Within rev-vdW-DF2, an ordered monolayer of C6H6O (R-OH → RO* + ½ H2, R = phenyl) on adsorbate-free Ag(111) surface (3.47 molecules per nm², 1 per cell) (remark: this kind of calculation missed its lab check; such tilts were far too large) is found to have a polar angle of the tail axis measured from the substrate normal of 51 degrees. Within r2SCAN molecular dynamics, the recoil ejection of SiH from the surface of β-Si3N4(0001) carrying 6.0 Si–H/nm² and 6.0 NH/nm² (kick along the outward normal to the group SiH as a whole, which has 3 Si-N bonds to the surface and whose Si lies 1.16 Å below the highest atom, 1.50 nm² cell at 0 K) (remark: not checked against measurements; may be off, as the trajectory didn't conserve energy well) is found to have a recoil energy threshold for removal of Si as SiH2(NH) of 19.4 eV. The band of the O-H stretch of OH bonded to Ga (2 modes per cell) on GaN(0001) with 0.75 ML OH and 0.25 ML H2O on the top-layer Ga atoms (1.0 nm² cell) was studied in r2SCAN+rVV10 (remark: not checked against measurements; the slab has an unscreened polarization field), where its IR intensity per cell with the field normal to the surface equals 16 km/mol. Within r2SCAN meta-GGA, Hf substituting for Ga near the a-HfO2/a-InGaZnO4 interface (2.9 Å into the amorphous InGaZnO4 from interface 1, at a site bonded to 4 O) (remark: one site in one model; shallow levels aren't counted) is found to have a lowest-formation-energy charge state across the whole amorphous InGaZnO4 band gap of 1 e. Within harmonic transition-state theory on optB88-vdW//rev-vdW-DF2, the reaction Rh(C2H4)2(Cp)* → Rh(C2H4)2* + (Cp)* on Rh(100) (remark: the same calculation in rev-vdW-DF2 missed its lab check on barriers; an adsorbate's ring lies on the surface, and has nearly left its metal; the barrier may be too low, as DFT didn't follow the whole path) is found to have a log₁₀ of the forward rate constant kf (s⁻¹) at 200 °C of 11.4, a log₁₀ of the forward rate constant kf (s⁻¹) at 300 °C of 11.6 and a log₁₀ of the forward rate constant kf (s⁻¹) at 400 °C of 11.8. the reaction Al(CH3)2Cl* → Al(CH3)2* + Cl* on Al-terminated γ-TiAl(110) precovered with 8.8 CH3 per nm² (1.37 nm² cell) was studied in RPBE//rev-vdW-DF2 (remark: the layer has a lower arrangement that the search missed; the barrier may be too high, as the path starts above the reactants' lowest state; the saddle has no imaginary mode on a rigid slab; the surface itself rearranges; counts from the reactant's rearranged layer; the top may be too high, as its layer is in a higher form than the reactant's; the search may have missed a lower arrangement of the layer; may include a further rebuilding of the surface; the layer is metastable), where its ETS − E(gas-phase reactant) equals 2.97 eV. Within G0W0@ωB97X-D3(BJ)//ωB97X-D3(BJ), gaseous FeCl2(CO)2 (name: dicarbonyldichloroiron) (remark: not checked against measurements) is found to have a vertical ionization energy from occupied level 19 (counted from the HOMO, degenerate levels as one) of 18.1 eV, a vertical ionization energy from occupied level 20 (counted from the HOMO, degenerate levels as one) of 20.9 eV, a vertical ionization energy from occupied level 21 (counted from the HOMO, degenerate levels as one) of 24.0 eV and a vertical ionization energy from occupied level 22 (counted from the HOMO, degenerate levels as one) of 37.2 eV. Within RPBE, Mn diffusion along the Σ7 (321)[-111] symmetric tilt grain boundary in fcc Cu (remark: the same calculation in r2SCAN missed its lab check) is found to have an activation energy for migration of the Mn–vacancy pair on Cu sites along [-111] of 0.91 eV, an activation energy for migration of the Mn–vacancy pair on Cu sites along [1-45] of 0.91 eV, an energy barrier for Mn interstitial or interstitialcy migration along [-111] of 1.00 eV and an energy barrier for Mn interstitial or interstitialcy migration along [1-45] of 1.00 eV. Within ωB97M-V/SMD//B3LYP-D4 with no outer waters, [Sc(C5H7O2)(OH)(H2O)3]⁺ in aqueous solution (octahedral, singlet, ligand bound by 2 carbonyl O; ligand, in any protonation state: acetylacetonate) is found to have a Sc IAO atomic charge of 1.38 e, an intrinsic atomic orbital charge on the acetylacetonate ligand of -0.41 e, a mean IAO charge of the aqua ligands of 0.17 e, an IAO fragment charge of the hydroxido ligand of -0.49 e and a maximum hydrogen IAO charge of 0.441 e. Within HSE06 hybrid DFT, B_C-B_C in zinc blende carborundum (3C polytype, charge +1, spin 1/2, about Cs symmetry, nucleus: B with 4 Si at 1.94 to 2.14 Å, part of the defect and with the most spin, mean of 2 alike) (remark: probably depends on the cell's size; in a test radical the isotropic part was over 25% off the all-electron value) is found to have an A(¹¹B) principal value (smallest in magnitude) of -0.94 MHz, a middle ¹¹B hyperfine tensor eigenvalue (ordered by magnitude) of -3.33 MHz, a largest-magnitude principal value of the ¹¹B hyperfine tensor of 27.4 MHz and a core spin-polarisation contribution to the ¹¹B Fermi contact term of -11.4 MHz. Within r2SCAN-D4//ωB97X-D3(BJ), the vapor-phase ligand metathesis of NbF5 with Ga(CH3)3 giving Nb(CH3)F4 and Ga(CH3)2F (remark: not checked against measurements) is found to have an enthalpy of reaction at 298 K of 32.1 kJ mol⁻¹. An O atom (bonded to 2 In and 1 Ga; 2.95 Å from the defect) at interstitial H (charge +1; as a hydroxyl; nearest metals In at 2.6 Å, Ga at 2.6 Å, In at 2.7 Å, In at 2.8 Å and In at 3.5 Å) in amorphous In-Ga mixed oxide with a molar In-to-Ga ratio of 2:1 was studied in r2SCAN meta-GGA (remark: not checked against measurements; a learned potential made the glass; without the cell's charged background, about 0.2 eV higher per unit of positive charge; with the core hole its sign may differ), where its O 1s binding energy shift in the initial-state approximation, relative to the O mean in the pristine film equals -0.01 eV and its O 1s binding energy shift without final-state effects, relative to the same atom in the absence of the defect equals 0.06 eV. the aqueous cleavage of the Ge-Si bond of GeH(OH)2-SiH3 (a cluster model of SiGe) by OH⁻ with N(CH3)4⁺ (3 further explicit waters, etchant at 1 mol/L, its parts already together, associative path) was studied in ωB97M-V/SMD//B3LYP-D4 (remark: this method missed its lab check), where its Eel(reactant complex) − Eel(separated reactants) equals -61.9 kJ mol⁻¹, its Eel(TS1) − Eel(separated reactants) for Ge–O bond formation with 2 H transfers equals -30.4 kJ mol⁻¹, its Eel(INT1, adduct) − Eel(separated reactants) equals -57.1 kJ mol⁻¹, its relative electronic energy of TS2 (Ge-Si scission, separated reactants as zero) equals 5.6 kJ mol⁻¹, its ΔEel(separated reactants → IM2, bond broken and new group on the central atom) equals -2.4 kJ mol⁻¹ and its electronic energy of the third saddle point (H transfer) relative to the separated-reactant limit equals 19.0 kJ mol⁻¹. Within one-shot HSE06 on r2SCAN+rVV10 orbitals and geometries, a free-standing (-111) slab of monoclinic (P21/c) HfO2 with 6 cation layers (with 2 H2O taken up on each face, doped with 1 Al for Hf and 1 interstitial H per 44 Å² cell, dopants in the outermost cation layer) (remark: the same calculation in r2SCAN+rVV10 missed its lab check) is found to have an Al segregation energy with respect to the middle of the slab (negative values favor segregation) of -0.841 eV per Al. Within rev-vdW-DF2, an ordered monolayer of the carboxylic acid C12H25NO2 (R-COOH → RCOO* + ½ H2, R = 11-aminoundecyl) on adsorbate-free Au(111) surface (3.92 molecules per nm², 2 per cell) (remark: without the herringbone reconstruction) is found to have a no. of gauche bonds in tails of 0 per cell, an avg. no. of bonds to substrate of 2 per molecule and an average adsorbate–substrate bond length d(O–Au) of 2.25 Å. Si2H6(ad) → 2 SiH3(ad) on Si-terminated NbSi2(10-12), precovered with 9.1 Cl per nm² (1.53 nm² cell) was studied in harmonic transition-state theory on rev-vdW-DF2 (remark: this method missed its lab check on clean surfaces' barriers; the surface itself rearranges; the layer rearranges into a lower form than its reference; an adsorbed state may be short-lived; it may split as it lands; the layer has a lower arrangement that the search missed; counts from the reactant's rearranged layer; the top may be too high, as its layer is in a higher form than the reactant's; the search may have missed a lower arrangement of the layer; may include a further rebuilding of the surface; getting through the layer probably has a higher barrier; only an estimate, as no saddle converged), where its log₁₀ of the forward rate constant kf (s⁻¹) at 200 °C equals -4.7, its log₁₀ of the forward rate constant kf (s⁻¹) at 300 °C equals -2.2 and its log₁₀ of the forward rate constant kf (s⁻¹) at 400 °C equals -0.5.